| Compound | Space group | Case | Method | E$_{vac}$ − E$_F$ [eV] |
|---|---|---|---|---|
| La4Bi2O | I4/mmm | (101) surface, ending in LaO over La | r2SCAN+rVV10 | 2.4 |
| TmCo3B2 | P6/mmm | (10-10) surface, ending in TmCo over B | r2SCAN | 4.1 |
| CePtAl$_2$ | Cmcm | (010) slab, terminated by Ce over 2 Al | r2SCAN | 2.2 |
| Hf3ZnN | Cmcm | (001) surface, ending in Hf over N | r2SCAN | 3.5 |
| BiIrS | P2$_1$3 | (110) slab, terminated by S over Ir | r2SCAN | 4.9 |
| Tm$_4$Ni$_2$InGe$_4$ | C2/m | (100) slab, terminated by half a layer of In over Ge | r2SCAN | 4.2 |
| UPt$_4$Au | F$\bar{4}$3m | (110) slab, terminated by UPt$_2$Au over 2 Pt | r2SCAN | 4.2 |
| beta-cadmium diphosphide | - | (101) slab, terminated by CdP over P | r2SCAN | 5.0 |